DFT results

Calculations on a neutral W vacancy in Ti3W (Fm-3m) (W-rich) with r²SCAN yield an E_f of 1.92 eV. With HSE, we obtain for the (001) surface of tetragonal O4PbZr (#88) (terminated by 2 O over PbZr, from the bulk band edges) an ionization potential (IP) of 8.04 eV. Calculations on the (110) surface of monoclinic BrNd3S8Si2 (#15) (terminated by a half layer of Br over Nd, from the bulk band edges) with r²SCAN (remark: 4f levels left out) yield an E_vac − E_CBM of 3.42 eV. Calculations on the (010) surface of triclinic B9CsH14 (#2) (terminated by H over BH2) with r²SCAN yield an E_surf of 0.07 J m-2. Calculations on the (20-1) surface of monoclinic Bi2Ca2O2S3 (#12) (terminated by S over Bi) with r²SCAN yield a scalar surface stress ½ Tr f (positive if tensile) of 0.7 N/m. With r²SCAN, we obtain for the (001) surface of yavapaiite-type BaGeO8P2 (terminated by a half layer of Ba over O, from the bulk band edges) an ionization potential (IP) of 4.14 eV. With r²SCAN with HSE06 band edges, we obtain for a Sb dopant on a Ge site (Sb_Ge) in monoclinic As3Be2Ge2P (#5) a 0–0 transition energy for hole capture starting from charge state 0 of 1.14 eV, a dFC (hole capture, initial charge state 0) of 0.17 eV, a ⟨ħω⟩ (h⁺ capture, initial q = 0) of 31 meV, a lower bound on the Huang–Rhys factor S for hole capture in charge state 0 of 5.5, a classical hole capture barrier (q = 0) of 1.39 eV and an emission peak energy for radiative hole capture in charge state 0 of 0.97 eV. With DD-RSH-CAM, we obtain for Li on Sr's site in Sr2Sn (Pnma) (site 4c at 0.15 0.25 0.57) an acceptor ionization energy (0/-) of 0.01 eV and an acceptor level (0/-) below Ec of 0.54 eV. Calculations on the (010) surface of Nb3CrB7 (Cmcm) (ending in 2 B over 2 Nb) with r²SCAN yield a work function φ of 4.45 eV. With r²SCAN, we obtain for the (0001) surface of trigonal CLa2N2O2 (#164) (terminated by O over La) an E_surf of 0.91 J m-2. Calculations on interstitial H (H_i) in trigonal I6Li2O18Pt (#143) (in equilibrium with the host's decomposition products) with r²SCAN with HSE06 band edges (remark: further charges may be stable) yield an E_form (EF at midgap) of 0.77 eV. With r²SCAN+rVV10, we obtain for a self-trapped electron in KTbS2 (R-3m) (remark: no self-trapped carrier was found) a self-trapping energy of 0.00 eV. With r²SCAN, we obtain for the (101) surface of tetragonal Ni2Si2Y (#139) (terminated by Y over Ni) a work function φ of 2.41 eV. With r²SCAN, we obtain for the (0001) surface of Pr5Sn3 (P63/mcm) (ending in half a plane of Pr over Pr3Sn3) a shift of the outer Pr atoms toward the vacuum, relative to the slab midplane of -0.20 angstrom. With r²SCAN, we obtain for the (110) surface of orthorhombic Ag3Zn5 (#65) (terminated by a half layer of AgZn over Ag) an E_surf of 0.97 J m-2. With r²SCAN+rVV10 with HSE06 band edges, we obtain for Al on Si's site in SiSe2 (P21/c) (site 4e at 0.16 0.15 0.28) (remark: further charges may be stable) an unpaired-spin count for q = 0 of 1 and an unpaired-spin count for q = -1 of 0.00. With HSE, we obtain for the (110) surface of orthorhombic F2NiO4 (#29) (terminated by O over O and O, from the bulk band edges) an ionization potential (IP) of 8.25 eV. With r²SCAN with HSE06 band edges, we obtain for a Zr dopant on a Ho site (Zr_Ho) in monoclinic CHo2N6Si4 (#14) (at (0.16, 0.09, 0.42) on a 4e lattice site) (remark: further charges may be stable) a non-4f unpaired-electron count for net charge +1 of 0.00, a non-4f unpaired-electron count for net charge 0 of 1 and a non-4f unpaired-electron count for net charge -1 of 2. With r²SCAN, we obtain for the (101) surface of tetragonal GeTiY (#129) (terminated by Y over Y and, on the other side, terminated by Ti over 2 Ge) an averaged surface energy E_surf of 1.70 J m-2 and a directionally averaged mean tensile surface stress f of 0.6 N/m. Calculations on the (103) surface of orthorhombic C2Nb2Zr (#71) (terminated by Nb over ZrC2) with r²SCAN yield a work function φ of 3.81 eV. Calculations on a random solid solution of NiFeGeO4 (#227) with r²SCAN+U yield an average magnitude of the local Fe spin moment (atomic spheres) of 3.47 Bohr magnetons, an average magnitude of the local Ni spin moment (atomic spheres) of 1.70 Bohr magnetons and an average magnitude of the local O spin moment (atomic spheres) of 0.06 Bohr magnetons. With r²SCAN with HSE06 band edges, we obtain for a Ni dopant on a Ga site (Ni_Ga) in orthorhombic BaGa4O7 (#31) (Wyckoff position 4b at (0.25, 0.19, 0.48), most favourable chemical potential limit for the defect) an E_form (EF at midgap) of 1.23 eV. With r²SCAN+rVV10 with HSE06 band edges, we obtain for a Si vacancy (V_Si) in trigonal BiSiTe3 (#162) (remark: further charges may be stable) a zero-phonon line (ZPL) for electron capture at q = +2 of 0.97 eV, a reorganisation energy λ for electron capture by a centre of charge +2 of 0.37 eV, a ⟨ħω⟩ (e⁻ capture, initial q = +2) of 11 meV, a lower-bound estimate of the Huang–Rhys parameter S for electron trapping in charge state +2 of 33.2, a classical ΔEb for nonradiative electron capture at charge +2 of 0.24 eV and a PL peak position for radiative electron capture by the +2 charge state of 0.60 eV. Calculations on a S dopant on a Cl site (S_Cl) in rhombohedral ordered Hg0.25Cd0.75Cl2 (#166) (18h position, fractional coordinates 0.16, 0.84, 0.58) with HSE (remark: further charges may be stable) yield a transition level (3+/+) above Ev of 0.78 eV, a transition level (3+/+) below Ec of 2.99 eV, a transition level (+/-) above Ev of 1.52 eV and a transition level (+/-) below Ec of 2.25 eV.